Task: estimate the HISS result for Ag6SiSO8 (I4_1/amd, No. 141).
Answer: theoretical gap between filled and empty levels 1.501 eV